One phosphorus atom captured by a single vacancy in hexagonal Ti [P6₃/mmc] (P coordinated by 12 Ti, vacancy formation energy included, P referenced to gas-phase P2) was studied in r2SCAN meta-GGA (remark: not checked against measurements), where its dissolution energy neglecting zero-point vibrations equals -2.77 eV and its zero-point-corrected energy of solution ΔE_sol equals -2.75 eV.